crystal & space group & method & remark & ΔH$_f$ [eV per atom] \\
\hline
ordered Ba$_{0.2}$Sr$_{0.8}$ & #166 & PET-OMAD-S (machine-learned potential) & - & 0.00 \\
Mg$_2$Zn$_4$S$_5$Se & #156 & revPBE & doubtful: it includes the strain energy of another functional's geometry & -0.93 \\
NiAl$_7$ & #187 & PET-OMat-S (machine-learned potential) & - & -0.08 \\
ordered Ta$_{0.5}$Nb$_{0.5}$Co$_3$ & #187 & SCAN & - & -0.09 \\
TiZr2O6 & Immm & SevenNet-0 (machine-learned potential) & - & -3.14 \\
MnBi$_2$Te$_4$ & #166 & LAK & doubtful: it includes the strain energy of another functional's geometry & -0.22 \\
MoAsBr & #187 & PET-OMat-S (machine-learned potential) & doubtful: it includes the strain energy of another functional's geometry & 0.04 \\
Ba$_2$Mn$_2$CoF$_{10}$ & #12 & PBE+U & - & -3.33 \\